Computed values

* amorphous InGaZnO₄, O atom (bonded to 2 In, 1 Ga and 1 Zn; 3.10 Å from the defect) at interstitial H (charge +1; as a hydroxyl; nearest metals Zn at 2.2 Å, Zn at 2.4 Å, In at 2.5 Å, Ga at 2.7 Å and Ga at 2.8 Å): HSE06 on r2SCAN geometries (remark: such values missed their lab check; a learned potential made the glass) C_Q (e²qQ/h) of ¹⁷O 2.75 MHz